Calculations on HfF4 on O-terminated TiN(111), with 1 ML O in the next-layer N sites and 1/3 of the O atoms capped by H (molecular adsorption, coverage 1.08 nm⁻²) with vdW-DF2 (remark: an idealized termination) yield a shortest Hf-O bond length between adsorbate and surface of 2.31 Å.

Calculations on Hf(OEt)4 adsorbed on Ru(0001), with a quarter layer of O in hcp hollows (2×2) (molecular adsorption, coverage 0.57 nm⁻²) with vdW-DF2 yield a shortest Hf-O bond length between adsorbate and surface of 2.21 Å.

Calculations on HfI4 on amorphous SiO2 carrying OSiMe3 and OH at 2.1 and 2.1 per nm², respectively (molecular adsorption, coverage 0.69 nm⁻²) with r2SCAN+rVV10 (remark: distant slab atoms move, so it may depend on the cell's size; one small patch, and a learned potential made the glass; the surface is metastable, as it has a lower form) yield a shortest Hf-O bond length between adsorbate and surface of 2.30 Å and a largest Hf-I bond length change upon adsorption of 0.140 Å.

With rev-vdW-DF2, we obtain for HfBr4 on W(110) bearing a (2×1) half layer of O at threefold sites (molecular adsorption, coverage 0.88 nm⁻²) (remark: partly dissociated, with a bond stretched by over 18%) a shortest Hf-O bond length between adsorbate and surface of 2.04 Å.